Calculated properties

[PBEsol on HSE06 geometries] cubic Y2O3 [Ia-3], Ca on Y's site next to interstitial H, charge -1, spin 1/2, on the Y site with 6 O at a mean 2.28 Å, about C1 symmetry (remark: this charge is never the stable one): net spin on all the Ca atoms = 0.01 electrons, net spin on all the H atoms = 0.50 electrons, net spin on all the O atoms = 0.47 electrons, net spin on all the Y atoms = 0.02 electrons
[PBEsol on HSE06 geometries] wurtzite gallium nitride [P63mc], complex formed by an interstitial H atom and Ca incorporated on the Ga sublattice, spin-1/2 center with charge +1 and roughly C1 symmetry: net spin on all the Ca atoms = 0.03 electrons, net spin on all the Ga atoms = 0.00 electrons, net spin on all the H atoms = 0.00 electrons, net spin on all the N atoms = 0.97 electrons
[DD-PBE0 on HSE06 geometries] rutile tin dioxide, Ca incorporated on the Sn sublattice, net charge -1, electron spin 1/2, roughly Cs local symmetry: net spin on all the Ca atoms = 0.00 electrons, net spin on all the O atoms = 1.02 electrons, net spin on all the Sn atoms = -0.01 electrons
[PBEsol on HSE06 geometries] monoclinic HfO2 [P21/c], Ca on Hf's site next to a vacancy of O, charge +1, spin 1/2, on the O site with 3 Hf at a mean 2.08 Å, about C1 symmetry (remark: this charge is never the stable one): net spin on all the Ca atoms = 0.00 electrons, net spin on all the Hf atoms = -0.03 electrons, net spin on all the O atoms = 1.03 electrons
[PBEsol on HSE06 geometries] monoclinic gallium oxide, complex formed by an interstitial Li atom and Ca incorporated on the Ga sublattice, S = 1/2 center of charge +1 and roughly C1 symmetry, on the Ga site coordinated by 6 O at 2.00 Å on average: net spin on all the Ca atoms = 0.00 electrons, net spin on all the Ga atoms = -0.01 electrons, net spin on all the Li atoms = 0.00 electrons, net spin on all the O atoms = 1.02 electrons